Calculated properties

Hf2CuLaN4 (Cmcm, no. 63) / r2SCAN / rms vibrational amplitude of Hf in the a direction at 298 K: 0.065 angstrom / r.m.s. amplitude of vibration of hafnium parallel to the b axis at 298 K: 0.062 angstrom / Hf c-axis RMS displacement at 298 K: 0.057 angstrom / rms vibrational amplitude of N in the a direction at 298 K: 0.068 angstrom / r.m.s. amplitude of vibration of nitrogen parallel to the b axis at 298 K: 0.068 angstrom / N c-axis RMS displacement at 298 K: 0.070 angstrom
LiAg2Ge (Fm-3m) / r2SCAN / electron–phonon coupling constant λ: 0.52 / partial λ of the lowest three phonon branches relative to λ_tot: 56 % / superconducting Tc: 0.67 K / anisotropic superconducting transition temperature: 0.72 K / McMillan Tc: 0.84 K / Allen–Dynes Tc: 0.86 K